DFT results

trigonal Bi2Te3 (bismuth telluride) in P-3m1, conduction-band electrons / r2SCAN with spin–orbit coupling (remark: The undoped crystal's own electrons and holes change the coefficient by 10 μV/K or more up to 10¹⁸ per cm³ at 300 K, up to 10¹⁹ at 600 K and up to 10²⁰ at 900 K, and the second set's often at heavier doping and lower temperature too. Those values hang on the gap, and on giving electrons and holes the same relaxation time. r2SCAN usually makes a gap too narrow. HSE06 gives these bands a gap of 0.11 eV) / Seebeck coefficient at 900 K (doping 1e+18 per cm³) -26 μV/K
P-4m2 AlInP2(100) [zincblende (110)] on Fdd2 Au2O3(110) / r2SCAN+rVV10 with HSE06 band edges (remark: this method missed its lab check) / conduction offset (film less substrate) -0.19 eV
tetragonal CuF8Fr2 in I4/mmm / DFT-r2SCAN / hole mass (along c) 7.7 m_e
cubic GeIrSr in P213, 193Ir nuclear gamma resonance (NGR) spectrum / DFT-r2SCAN / quadrupole splitting (Ir) 3.15 mm/s / field gradient Vzz (Ir) 20.5 ×10²¹ V/m² / field gradient's asymmetry (Ir) 0.00
orthorhombic B3Cr3Ir in Cmcm, 193Ir nuclear gamma resonance (NGR) spectrum / DFT-r2SCAN / quadrupole splitting (Ir) 4.43 mm/s / field gradient Vzz (Ir) 27.0 ×10²¹ V/m² / field gradient's asymmetry (Ir) 0.63
monoclinic Co6FePt in C2/m / DFT-r2SCAN / field gradient's asymmetry (Fe) 0.69 / field gradient Vzz (Pt) 5.16 ×10²¹ V/m² / field gradient's asymmetry (Pt) 0.54
Ti4MnGa3 in Pmm2 / r2SCAN with spin–orbit coupling / magnetic anisotropy constant 0.054 MJ/m³ / magnetic anisotropy energy 0.043 meV per magnetic atom
P21/c La2Si2O7(001) deposited on Pnma GeSe(100) / r2SCAN+rVV10 / work of separation 0.31 J/m²
orthorhombic AuBaIn2 in Cmcm / DFT-r2SCAN / field gradient Vzz (Au) 9.47 ×10²¹ V/m² / field gradient's asymmetry (Au) 0.67
monoclinic Ag2BiF6 in C2/m / r2SCAN shifted to the HSE06 gap / direct absorption at 589 nm 4.3 per μm
rhombohedral Ba2O6SrW in R-3, vacancy on the O sublattice / DD-RSH-CAM (remark: further charges may be stable) / transition level below conduction band (+1/0) 0.80 eV
monoclinic Ba4OSn2 in P21/m / r2SCAN with spin–orbit coupling (remark: The undoped crystal's own electrons and holes change the coefficient by 10 μV/K or more up to 10²⁰ per cm³ at 300 K, up to 10²⁰ at 600 K and up to 10²⁰ at 900 K, and the second set's often at heavier doping and lower temperature too. Those values, of which some even have their sign reversed, hang on the overlap, and on giving electrons and holes the same relaxation time. r2SCAN can close a real gap. HSE06 gives these bands no gap) / undoped Seebeck coefficient (second, 300 K) 8 μV/K
cubic B4MgPt12 in Im-3 / DFT-r2SCAN / highest NQR line (B) 0.032 MHz
monoclinic N6Na3Np2Ta in C2/m / DFT-r2SCAN / energy above hull 32 meV/atom
trigonal Cs2GdLaS4 in P-3m1 / r2SCAN with spin–orbit coupling / magnetic anisotropy constant 0.033 MJ/m³ / magnetic anisotropy energy 0.051 meV per magnetic atom
rhombohedral Au6RhSr12 in R-3 / DFT-r2SCAN / field gradient Vzz (Au) -11.6 ×10²¹ V/m² / field gradient's asymmetry (Au) 0.68 / quadrupole coupling size (Au) 153 MHz / highest NQR line (Au) 82.4 MHz
monoclinic KCrO3Cl (potassium chlorochromate) in P21/c, p-type carriers / HSE06 with spin–orbit coupling (remark: The holes are so heavy that they may hop rather than move in bands, which the calculation assumes) / Seebeck coefficient at 300 K (doping 1e+18 per cm³) 826 μV/K / Seebeck coefficient at 300 K (doping 1e+19 per cm³) 628 μV/K / Seebeck coefficient at 300 K (doping 1e+20 per cm³) 429 μV/K / Seebeck coefficient at 300 K (doping 1e+21 per cm³) 228 μV/K
orthorhombic MnRh3Ti2 in Cmmm / r2SCAN with spin–orbit coupling / magnetic anisotropy constant 0.048 MJ/m³ / magnetic anisotropy energy 0.026 meV per magnetic atom
BaAl2Ge2O8 in C2/c, Ga on Ge's site, site 8f at 0.14 0.07 0.89, in the growth that favours it most / r2SCAN with HSE06 band edges / formation energy with Fermi level at valence band top (charge 0) 1.80 eV
tetragonal GeSY in P4/nmm / DFT-r2SCAN / daylight through a 10 nm film 48 %
monoclinic Li4O6RhZr in C2 / DFT-r2SCAN / Curie temperature 17 K
tetragonal AuCa2Pt3Si4 in P-4m2 / DFT-r2SCAN / field gradient Vzz (Au) 4.39 ×10²¹ V/m² / field gradient's asymmetry (Au) 0.00
orthorhombic CuHfS4Sc in Imma, Nb at the Hf position / DFT-HSE06 / transition level above valence band (+1/0) 0.36 eV / transition level below conduction band (+1/0) 0.54 eV
monoclinic Gd2Si2O7 (gadolinium pyrosilicate) in C2/m / r2SCAN with spin–orbit coupling / orbital moments (spins along [−0.09 0 1], Gd) 0.016 μB / orbital moments (spins along b, Gd) 0.015 μB